Computed values

Formula; Space group; Functional; Computed direct band gap [eV]
NaLiCdSiSe4; Pc; HSE06; 3.41